Simulation summary

crystal & symmetry & method & mean linear thermal expansion coefficient at 300 K from r2SCAN [10⁻⁶/K] & r²SCAN mean coefficient of linear thermal expansion (CLTE) between 300 and 1000 K [10⁻⁶/K] & average Grüneisen parameter at 300 K (r2SCAN) & thermal pressure coefficient αK_T at 300 K calculated with r²SCAN [MPa/K] \\
\hline
Na$_7$AuSc$_6$O$_{14}$ & P-1 & r²SCAN, quasi-harmonic to first order & 14.1 & 15.8 & 1.47 & 4.14 \\